* Co2 La6 Pd1 (space group P-31m, No. 162): DFT (r2SCAN) density of states within about 0.2 eV of the Fermi level 0.947 states/eV per atom
* Pt2B (space group Pnnm), (010) surface, 11.2 Å film: DFT (PBEsol) (remark: doubtful) density of states within about 0.2 eV of the Fermi level 0.437 states/eV per atom
* Ir3 Rh1 (111) surface (space group Pm-3m, No. 221), 17.6 Å thin film: HSE03 (remark: doubtful) density of states within about 0.2 eV of the Fermi level 0.930 states/eV per atom
* Nb1 Sn1 Ti2 (space group Cmcm, No. 63): vdW-DF3-opt2 density of states within about 0.2 eV of the Fermi level 0.936 states/eV per atom
* C2 Mo1 Ti1 (10-10) surface (space group R-3m, No. 166), 5.3 Å thin film: DFT (LDA) density of states within about 0.2 eV of the Fermi level 0.582 states/eV per atom
* Ca1 F6 Sb1 (10-10) surface (space group R-3, No. 148), 8.7 Å thin film: DFT (PBEsol) (remark: doubtful: the cells may differ in a second way, such as a distortion that only some of them made, so their differences needn't come from the stated change) density of states within about 0.2 eV of the Fermi level 0.138 states/eV per atom
* RhPt4, (110) film, about 9 Å thick ({210} on the underlying cubic axes): DFT (LDA) density of states within about 0.2 eV of the Fermi level 1.728 states/eV per atom
* Cu2 Si2 Y1, slab model of the (100) surface, thickness: approx. 8 Å: DFT (r2SCAN) density of states within about 0.2 eV of the Fermi level 0.374 states/eV per atom
* Ag1 In1 La4 (110) surface (space group P4/mmm, No. 123), 5.5 Å thin film: DFT (PBEsol) density of states within about 0.2 eV of the Fermi level 1.159 states/eV per atom
* Al6 Cu2 Ru1 (space group P-3m1, No. 164): DFT (LDA) (remark: doubtful) density of states within about 0.2 eV of the Fermi level 0.386 states/eV per atom
* Al1 Fe1 Hf1 Pt1 (110) surface (space group F-43m, No. 216), 4.4 Å thin film: DFT (r2SCAN) density of states within about 0.2 eV of the Fermi level 0.557 states/eV per atom, largest spin moment on one atom 2.605 μB
* Ni4Cu (space group I4/m): BEEF-vdW density of states within about 0.2 eV of the Fermi level 1.351 states/eV per atom, spin polarisation near the Fermi level -73.32 %, largest spin moment on one atom 0.528 μB
* Mg1 Mn1 Sc2 (110) surface (space group P4/mmm, No. 123), 8.9 Å thin film: DFT (PBEsol) density of states within about 0.2 eV of the Fermi level 0.950 states/eV per atom, spin polarisation near the Fermi level -11.81 %, largest spin moment on one atom 2.550 μB
* Au1 Bi1 In1 (space group P6_3mc, No. 186): DFT (r2SCAN) density of states within about 0.2 eV of the Fermi level 0.459 states/eV per atom, shear modulus (Hill average) 5.72 GPa, Young's modulus (Hill average) 16.61 GPa, elastic constant C11 69.63 GPa, elastic constant C12 56.53 GPa, elastic constant C13 50.03 GPa
* Pt3 Ti2 (space group Cmcm, No. 63): hybrid DFT (HSE06) density of states within about 0.2 eV of the Fermi level 0.430 states/eV per atom
* TiTa (space group Cmmm), (100) surface, 6.9 Å film: DFT (PBEsol) (remark: doubtful) density of states within about 0.2 eV of the Fermi level 1.918 states/eV per atom
* B3 Ir1 (space group P6_3/mmc, No. 194): TM density of states within about 0.2 eV of the Fermi level 0.402 states/eV per atom
* Mo1 Sb1 Ti2 (space group P4/mmm, No. 123): r²SCAN-L density of states within about 0.2 eV of the Fermi level 0.807 states/eV per atom, mean Fermi velocity 3.075 10⁵ m/s
* Ca1 Ge2 Ir1 Mn1 (100) surface (space group I-4m2, No. 119), 6.0 Å thin film: r²SCAN+rVV10 density of states within about 0.2 eV of the Fermi level 0.430 states/eV per atom, spin polarisation near the Fermi level -3.07 %, largest spin moment on one atom 3.749 μB
* Ti6Ir5 (space group Cmmm), (010) surface, 19.0 Å film: vdW-DF3-opt1 density of states within about 0.2 eV of the Fermi level 0.781 states/eV per atom
* Ag1 Cu3 (001) surface (space group Imma, No. 74), 7.4 Å thin film: DFT (PBEsol) (remark: doubtful) density of states within about 0.2 eV of the Fermi level 0.394 states/eV per atom
* Co6 Ru1 (10-11) surface (space group R-3, No. 148), 12.4 Å thin film: r²SCAN+rVV10 density of states within about 0.2 eV of the Fermi level 0.777 states/eV per atom, spin polarisation near the Fermi level -61.28 %, largest spin moment on one atom 2.174 μB
* Ag2 Pt1 (100) surface (space group P2/m, No. 10), 20.8 Å thin film: r²SCAN+SOC density of states within about 0.2 eV of the Fermi level 0.410 states/eV per atom
* Fe1 Mn1 Pt1 Ti1 (space group F-43m, No. 216): DFT (LDA) density of states within about 0.2 eV of the Fermi level 0.557 states/eV per atom, mean Fermi velocity 2.866 10⁵ m/s, spin polarisation near the Fermi level 22.69 %, largest spin moment on one atom 3.151 μB
* Pt3AgCu8, (001) film, about 13 Å thick ({111} on the underlying cubic axes), with Co for the outermost Cu: hybrid DFT (HSE06) (remark: doubtful: the cells may differ in a second way, such as a distortion that only some of them made, so their differences needn't come from the stated change) density of states within about 0.2 eV of the Fermi level 0.298 states/eV per atom
* Y5Au4Al (space group P4/mmm), (110) surface, 10.1 Å film: DFT (LDA) (remark: doubtful) density of states within about 0.2 eV of the Fermi level 0.753 states/eV per atom
* Cl1 Cs1 O2 Rb1 (010) surface (space group Cm, No. 8), 7.3 Å thin film: r²SCAN+D3(BJ) (remark: doubtful: the cells may differ in a second way, such as a distortion that only some of them made, so their differences needn't come from the stated change) density of states within about 0.2 eV of the Fermi level 1.065 states/eV per atom
* Sc3RhGaAl2Sn2 (space group Amm2): SG4 density of states within about 0.2 eV of the Fermi level 0.336 states/eV per atom
* C1 Hf2 Rh6 (111) surface (space group Fm-3m, No. 225), 9.2 Å thin film: hybrid DFT (HSE06) density of states within about 0.2 eV of the Fermi level 0.669 states/eV per atom
* LuPb2 (space group I4/mmm), (100) surface, 5.8 Å film: MS0 density of states within about 0.2 eV of the Fermi level 0.950 states/eV per atom
* Sb1 Se4 Sn2 (100) surface (space group Fdd2, No. 43), 3.5 Å thin film: rMS-RPBEl density of states within about 0.2 eV of the Fermi level 0.371 states/eV per atom
* Sc1 Zn6 Zr2, slab model of the (10-10) surface, t_film ≈ 13 Å, surface ∥ parent {11-20}_hex, Li replacing the outermost Zn: BEEF-vdW density of states within about 0.2 eV of the Fermi level 1.060 states/eV per atom